Simulation summary

[HSE06 at r²SCAN's lattice] rutile (TiO2), (H_i + V_O) complex, defect charge +1, point group C2v (remark: the perfect host has unstable modes in r2SCAN; the H fills the vacancy): ⟨d(H–Ti)⟩ (defect H, 3 neighbors, 78-site cell, 1 k-point) = 2.115 Å